When a nearest-neighbor Sc_{Zr}–Ga_{Zr} pair in m-ZrO2 (charge -1, spin 1/2, about C1 symmetry, nucleus: O with 3 Zr at 2.05 to 2.20 Å, 2.73 Å from the atom with the most spin) is calculated with DFT-HSE06 (remark: this charge is never the stable one), the isotropic ¹⁷O hyperfine coupling a is -9.84 MHz, the axial ¹⁷O hyperfine coupling b (A∥ = a + 2b) is -7.52 MHz, the net spin on the atom (in its Voronoi cell) is 0.042 electrons, the net s spin on the atom (in its PAW sphere) is 0.002 electrons and the net p spin on the atom (in its PAW sphere) is 0.038 electrons.